Calculated properties

Zn₂HfSiO₆ (R3, No. 146) by DFT-PBEsol => volume 9.9 Å³/atom
NiPtPd₈Bi₂ (C2/m, No. 12), under 1.5 GPa pressure by DFT (LDA) => density of states within about 0.4 eV of the Fermi level 0.902 states/eV per atom
Al₄NPAs₂ (I4̄, No. 82) by PET-OMAD-S+D3(BJ) (machine-learned potential) => bulk modulus 100 GPa
CaMg2P2O8 (R-3) by DFT-r2SCAN => volume 10.6 Å³/atom